DFT-r2SCAN gives RbInF2Cl2 (space group P4/mmm) an average volume per atom of 24 Å³/atom.

DFT-r2SCAN gives NbGaF6 (space group P312) (-0.8% biaxial strain in the (0001) plane) (remark: doubtful: it relaxed to a cell whose proportions differ from the given one's by over 8%) an average volume per atom of 17 Å³/atom.

DFT-HSE06 predicts that SrYB₂O₆ (space group No. 148) has an average volume per atom of 13 Å³/atom.

DFT (LDA) gives RbKAuSb (space group No. 11) an average volume per atom of 32 Å³/atom.

DFT-HSE06 predicts that V₆PtGa (space group No. 200) has an average volume per atom of 13 Å³/atom.

DFT-r2SCAN gives ordered Ba₀.₅Ca₀.₅Zn₀.₅Mg₀.₅ (space group No. 216) an average volume per atom of 33 Å³/atom.

HISS gives Nb2W3Mo4 (space group P-3m1) (+0.5% biaxial strain in the (0001) plane) an average volume per atom of 16 Å³/atom.

rVV10 predicts that Zr₃S₃Se₂Te (space group No. 156) (-1.6% biaxial strain in the (0001) plane) has an average volume per atom of 25 Å³/atom.

HISS predicts that Sr2K2NiO2Te2 (space group I4/mmm) (remark: not the ground state) has an average volume per atom of 23 Å³/atom.

DFT-r2SCAN gives MgCu₂HfTe₄ (space group No. 121) (-1% biaxial strain in the (001) plane) an average volume per atom of 30 Å³/atom.

PET-OMat-S (machine-learned potential) gives In2Te (space group Cmcm) an average volume per atom of 32 Å³/atom.

rVV10 gives W₂MoS₅Se (space group No. 8) an average volume per atom of 19 Å³/atom.